Task: estimate the transition-state theory on r2SCAN+rVV10 result for the reaction [C4H9S]* + Ru(acac)2(CO)2 → [C4H9S]Ru(acac)2(CO)* + CO (Ru(acac)2(CO)2 = bis(acetylacetonato)dicarbonylruthenium) at a full inhibitor layer of butanethiol (bound by BuSH → C4H9S* + ½ H2; 5.6 per nm²) on bare TiN(100) slab (1.78 nm² cell, gas at 10 Pa) (remark: not checked against measurements; from a constrained structure, not a true saddle; the reference layer relaxed to a lower form; with estimated vibrations).
Answer: base-10 logarithm of the Arrhenius A factor for reaction from the adsorbed precursor state in s⁻¹ at 250 °C 9.7 and log10[k(250 °C)/s⁻¹] for the adsorbed precursor state reacting -51.2

Task: estimate the r2SCAN+rVV10 result for the reaction [C4H9S]* + Ta(NtBu)(NMe2)3 → NMe2* + [C4H9S]Ta(NtBu)(NMe2)2 (Ta(NtBu)(NMe2)3 = (tert-butylimido)tris(dimethylamido)tantalum) at a full inhibitor layer of butanethiol (bound by BuSH → C4H9S* + ½ H2; 5.7 per nm²) on bare Ru(0001) surface (1.57 nm² cell) (remark: not checked against measurements; a surface atom is drawn up, over an unknown barrier; from a constrained structure, not a true saddle).
Answer: apparent barrier (transition state vs. separated reactants) 8.19 eV and E_a from the adsorbed state 8.94 eV

Task: estimate the transition-state theory on HSE06-D3(BJ)//r2SCAN+rVV10 result for tricarbonyl(trimethylenemethane)ruthenium adsorbed on a full inhibitor layer of 1,2-ethanedithiol (bound by ethanedithiol + NH2* → C2H5S2* + NH3; 3.4 per nm²), less one molecule per cell, on amorphous Si3N4 with 4.3 NH2 and 4.3 NH per nm² (1.16 nm² cell, gas at 10 Pa) (remark: not checked against measurements; one patch of a glass that a learned potential made; the reference layer relaxed to a lower form; the slab has a lower form; with estimated vibrations).
Answer: base-10 logarithm of the equilibrium fractional coverage of the intact adsorbate at 250 °C, without reactions -6.4

Task: estimate the transition-state theory on optB88-vdW//r2SCAN+rVV10 result for the reaction O-H* + Ru(tmm)(CO)3 → O-Ru(CO)3(tmm·H)* (Ru(tmm)(CO)3 = tricarbonyl(trimethylenemethane)ruthenium) at a full inhibitor layer of (dimethylamino)trimethylsilane (bound by SiMe3(NMe2) + H* → SiC3H9* + C2H7N; 2.8 per nm²) on Co native oxide surface model: wurtzite CoO(0001), 5.7 OH/nm², all bridging (1.40 nm² cell, gas at 10 Pa) (remark: not checked against measurements; from a constrained structure, not a true saddle; this method nearly closes the oxide's gap; with estimated vibrations).
Answer: log10[k(250 °C)/s⁻¹] for the adsorbed precursor state reacting -33.1

Q: What does transition-state theory on rev-vdW-DF2//r2SCAN+rVV10 give for WF6 adsorbed on a full inhibitor layer of aniline (bound by aniline → C6H6N* + ½ H2; 2.7 per nm²) on bare W(110) (1.48 nm² cell) (remark: not checked against measurements; the adsorbed precursor is ionized, so this holds only at about one per cell; with estimated vibrations)?
A: The Arrhenius activation energy of molecular desorption at 400 °C is 0.84 eV, the log10 of the rate constant for non-dissociative desorption in s⁻¹ at 250 °C is 7.3, the log10 of the rate constant for non-dissociative desorption in s⁻¹ at 400 °C is 9.2 and the log10 of the rate constant for non-dissociative desorption in s⁻¹ at 550 °C is 10.3.

Q: What does transition-state theory on optB88-vdW//r2SCAN+rVV10 give for the reaction O-H* + Ru(tmm)(CO)3 → O-Ru(CO)3(tmm·H)* (Ru(tmm)(CO)3 = tricarbonyl(trimethylenemethane)ruthenium) at a full inhibitor layer of (dimethylamino)dimethyl(octyl)silane (bound by SiMe2(nOct)(NMe2) + H* → SiC10H23* + C2H7N; 2.8 per nm²), less one molecule per cell, on amorphous SiO2 with 4.1 OH per nm² (1.45 nm² cell, gas at 10 Pa) (remark: not checked against measurements; one patch of a glass that a learned potential made; the reference layer relaxed to a lower form; the slab has a lower form; with estimated vibrations)?
A: The activation energy for reaction out of the adsorbed state from the Arrhenius equation at 250 °C is 1.60 eV, the log10[k(250 °C)/s⁻¹] for the adsorbed precursor state reacting is -3.4, the base-10 logarithm of the reverse rate coefficient in s⁻¹ at 250 °C is 0.2 and the log₁₀ of the forward reaction rate per surface site (s⁻¹) at 250 °C, back reaction ignored is -8.8.

Task: estimate the transition-state theory on rev-vdW-DF2//r2SCAN+rVV10 result for the reaction Hf(NMe2)4 → C8H23HfN4* + H* (by C-H scission; Hf(NMe2)4 = tetrakis(dimethylamido)hafnium) at a full inhibitor layer of butanethiol (bound by BuSH → C4H9S* + H*; 2.5 per nm²), less one molecule per cell, on bare TiC(100) slab (1.21 nm² cell, gas at 10 Pa) (remark: not checked against measurements; crowded by its periodic images; the product can fall back, so it assumes a further step that takes 1 s; with estimated vibrations).
Answer: log10 of the net rate per site in s⁻¹ at 150 °C, for this reaction in the absence of competing ones -24.1, log10 of the net rate per site in s⁻¹ at 250 °C, for this reaction in the absence of competing ones -21.1 and log10 of the net rate per site in s⁻¹ at 350 °C, for this reaction in the absence of competing ones -20.7

Task: estimate the transition-state theory on r2SCAN+rVV10 result for the reaction C8H18O3P* + H2O → OctPO3H2 + OH* at a full inhibitor layer of octylphosphonic acid (bound by OctPO3H2 + OH* → PC8H17O3* + H* + H2O; 5.0 per nm²) on amorphous HfO2 surface with an OH density of 6.7 nm⁻² (1.19 nm² cell, gas at 10 Pa) (remark: this method missed its lab check on layers' densities and losses; a higher saddle may lie on the way; an unconfirmed saddle; one patch of a glass that a learned potential made; other bonds change too; the top comes before the co-reactant splits; with estimated vibrations).
Answer: activation energy for reaction out of the adsorbed state from the Arrhenius equation at 250 °C 0.87 eV, base-10 logarithm of the Arrhenius A factor for reaction from the adsorbed precursor state in s⁻¹ at 250 °C 15.0, log10[k(250 °C)/s⁻¹] for the adsorbed precursor state reacting 6.7, base-10 logarithm of the reverse rate coefficient in s⁻¹ at 250 °C 12.1 and log10 of the reactive sticking coefficient at 250 °C -10.2

Task: estimate the transition-state theory on rev-vdW-DF2//r2SCAN+rVV10 result for RuO4 adsorbed on a full inhibitor layer of 1-octanethiol (bound by OctSH → C8H17S* + ½ H2; 6.1 per nm²) on bare Cu(111) surface (1.48 nm² cell) (remark: not checked against measurements; with estimated vibrations).
Answer: Arrhenius activation energy of molecular desorption at 250 °C 0.54 eV, log10 of the rate constant for non-dissociative desorption in s⁻¹ at 150 °C 8.9, log10 of the rate constant for non-dissociative desorption in s⁻¹ at 250 °C 10.2 and log10 of the rate constant for non-dissociative desorption in s⁻¹ at 350 °C 11.0

Task: estimate the r2SCAN+rVV10 result for the reaction Ru(chd)(CO)3 → Ru(chd)(CO)2* + CO* (Ru(chd)(CO)3 = tricarbonyl(1,3-cyclohexadiene)ruthenium) on bare Co(0001) (0.84 nm² cell) (remark: a structure isn't fully relaxed).
Answer: Bader charge on the reacting Ru atom in the transition state 0.61 e and Bader charge on the reacting C atom in the transition state 0.55 e

Task: estimate the HSE06-D3(BJ)//r2SCAN+rVV10 result for H2 adsorbed on AlN(0001), with NH2 on three in four of the top Al atoms and NH3 on the rest, carrying the product of Ru(dmbd)(CO)3 → Ru(dmbd)(CO)2* + CO (1.00 nm² cell) (remark: not checked against measurements; the polar slab has an unscreened field; the precursor's own reaction is doubtful).
Answer: molecular E_ads, negative for exothermic adsorption -0.09 eV

Q: What does optB88-vdW//r2SCAN+rVV10 give for the reaction HfCl4 → HfCl3* + Cl* at a full inhibitor layer of aniline (bound by aniline → C6H6N* + ½ H2; 2.4 per nm²) on bare Ta(110) (1.23 nm² cell) (remark: not checked against measurements)?
A: The energy of the adsorbed products relative to the separated reactants is -0.67 eV.

Q: What does transition-state theory on ωB97M-V//r2SCAN+rVV10 give for the reaction O-H* + Ru(acac)2(CO)2 → O-Ru(acac)(CO)2* + Hacac (Ru(acac)2(CO)2 = bis(acetylacetonato)dicarbonylruthenium) on amorphous Al2O3 surface with an OH density of 7.2 nm⁻² (2.22 nm² cell, gas at 10 Pa) (remark: not checked against measurements; one patch of a glass that a learned potential made; the slab has a lower form)?
A: The E_A (Arrhenius) for volatile product desorption at 250 °C is 1.52 eV and the common logarithm of k_des in s⁻¹ for the volatile product at 250 °C is 4.3.

Q: What does rev-vdW-DF2//r2SCAN+rVV10 give for the reaction MoCl5 → MoCl4* + Cl* on Mo(110), with half a layer of O in threefold hollows (2×1) (1.12 nm² cell) (remark: not checked against measurements)?
A: The energy of the adsorbed products relative to the separated reactants is -3.62 eV.

Task: estimate the r2SCAN+rVV10 result for the reaction Mo(C6H6)(C6H5)* + H2 → Mo(C6H5)(H2)* + C6H6 (with the co-reactant's H-H bond parted) on Cu2O(100) with 5.6 bridging OH per nm² (a model of copper's native oxide), carrying the product of Mo(C6H6)2 → C12H11Mo* + H* (by C-H scission) (1.43 nm² cell) (remark: not checked against measurements; a higher saddle may lie on the way; a lower path may exist; an approximate top, which may be no true saddle; an unconfirmed saddle; the precursor's own reaction is doubtful).
Answer: E_a from the adsorbed state 1.38 eV and apparent barrier (transition state vs. separated reactants) 1.27 eV

Task: estimate the transition-state theory on r2SCAN+rVV10 result for MoO2Cl2 adsorbed on a full inhibitor layer of butylphosphonic acid (bound by BuPO3H2 → PC4H10O3* + H*; 3.8 per nm²), less one molecule per cell, on clean (001) surface of C54-TiSi2 (1.57 nm² cell) (remark: not checked against measurements; the slab has a lower form; with estimated vibrations).
Answer: Arrhenius activation energy of molecular desorption at 400 °C 1.44 eV, log10 of the prefactor of molecular desorption in s⁻¹ at 400 °C 17.9, log10 of the rate constant for non-dissociative desorption in s⁻¹ at 250 °C 4.0, log10 of the rate constant for non-dissociative desorption in s⁻¹ at 400 °C 7.1 and log10 of the rate constant for non-dissociative desorption in s⁻¹ at 550 °C 9.1

Q: What does ωB97M-V//r2SCAN+rVV10 give for bis(cyclopentadienyl)ruthenium adsorbed on amorphous Si2N2O with 1.7 NH2, 3.4 OH and 3.4 NH per nm² (1.18 nm² cell) (remark: not checked against measurements; one patch of a glass that a learned potential made; the slab has a lower form)?
A: The molecular E_ads, negative for exothermic adsorption is -0.87 eV.

Q: What does r2SCAN+rVV10 give for MoF6 adsorbed on amorphous InGaZnO4 with 6.9 OH per nm² (1.16 nm² cell) (remark: a lower, reacted state exists; includes a rearrangement of the surface; one patch of a glass that a learned potential made; the slab has a lower form)?
A: The dipole moment change per cell upon adsorption (positive end outward = positive) is -0.74 e Å, the zero-point vibrational energy correction to E_ads is 0.06 eV and the entropy change upon adsorption within the harmonic approximation, T = 250 °C, p = 1 bar is -189 J/(mol K).

Q: What does r2SCAN+rVV10 give for the reaction Ru(dmpd)* + H2 → RuH(dmpd)* + H* (with that H on an atom that held the fragment) on amorphous WO3 with 4.1 OH per nm² (a model of tungsten's native oxide), carrying the product of O-H* + Ru(dmpd)2 → O-Ru(dmpd)* + Hdmpd (1.46 nm² cell) (remark: an unconfirmed saddle; one patch of a glass that a learned potential made; the precursor's own reaction is doubtful)?
A: The H–O separation at the saddle point for the bond that forms is 1.06 Å, the Ru–H separation at the saddle point for the bond that forms is 1.68 Å, the interatomic H–H distance at the TS for a bond that breaks is 1.50 Å and the lower limit on the imaginary-mode wavenumber at the TS is 133 cm^-1.

Q: What does r2SCAN+rVV10 give for tetrakis(dimethylamido)hafnium adsorbed on a full inhibitor layer of acetic acid (bound by AcOH → C2H3O2* + ½ H2; 7.2 per nm²) on bare Pt(111) (1.67 nm² cell) (remark: not checked against measurements)?
A: The molecular E_ads, negative for exothermic adsorption is -0.57 eV.

Q: What does r2SCAN+rVV10 give for the reaction RuCp2 → C10H9Ru* + H* (by C-H scission; RuCp2 = bis(cyclopentadienyl)ruthenium) on bare Ir(111) surface (1.02 nm² cell)?
A: The d_TS(C–H) of the bond cleaved in the reaction is 1.40 Å, the lower limit on the imaginary-mode wavenumber at the TS is 500 cm^-1 and the zero-point energy of the transition state less that of the separated reactants is -0.23 eV.

Task: estimate the transition-state theory on ωB97M-V//r2SCAN+rVV10 result for the reaction [C6H6N]* + Ru(EtCp)2 → EtCp* + [C6H6N]Ru(EtCp) (Ru(EtCp)2 = bis(ethylcyclopentadienyl)ruthenium) at a full inhibitor layer of aniline (bound by aniline + OH* → C6H6N* + H2O; 3.3 per nm²), less one molecule per cell, on hydroxylated hexagonal La2O3(0001), with 10.0 OH per nm² (1.20 nm² cell, gas at 10 Pa) (remark: not checked against measurements; from a constrained structure, not a true saddle; the constraint may raise the top; the slab has a lower form; the surface has many forms, and lower ones may exist; the true top may be higher; with estimated vibrations).
Answer: log10 of the net rate per site in s⁻¹ at 150 °C, for this reaction in the absence of competing ones -41.2, log10 of the net rate per site in s⁻¹ at 250 °C, for this reaction in the absence of competing ones -33.6 and log10 of the net rate per site in s⁻¹ at 350 °C, for this reaction in the absence of competing ones -28.5

Q: What does transition-state theory on r2SCAN+rVV10 give for the reaction C2H3O2* → CH3* + CO2 at a full inhibitor layer of acetic acid (bound by AcOH + OH* → C2H3O2* + H2O; 3.8 per nm²) on disordered RuO2 layer on Ru(0001), with 3.8 OH per nm² (a model of ruthenium's native oxide) (1.57 nm² cell) (remark: this method missed its lab check on layers' densities and losses; a higher saddle may lie on the way; a structure isn't fully relaxed; its electronic state is in doubt; one patch of a glass that a learned potential made)?
A: The forward activation energy from the Arrhenius equation at 250 °C is 2.22 eV, the log10 of the forward pre-exponential factor (in s⁻¹) at 250 °C is 13.6, the log10 of the forward rate constant in s⁻¹ at 250 °C is -7.7 and the base-10 logarithm of the reverse rate coefficient in s⁻¹ at 250 °C is 4.0.

Task: estimate the transition-state theory on ωB97M-V//r2SCAN+rVV10 result for the reaction Ge-H* + SiCl4 → Ge-Cl* + SiHCl3 on dimerized Ge(100)-(2×1) surface saturated with one H atom per dimer atom (1.28 nm² cell, gas at 10 Pa) (remark: r2SCAN+rVV10 missed its lab check on sticking probabilities).
Answer: activation energy for reaction out of the adsorbed state from the Arrhenius equation at 250 °C 1.68 eV, log10[k(250 °C)/s⁻¹] for the adsorbed precursor state reacting -4.1, base-10 logarithm of the reverse rate coefficient in s⁻¹ at 250 °C -2.7 and log10 of the reactive sticking coefficient at 250 °C -16.5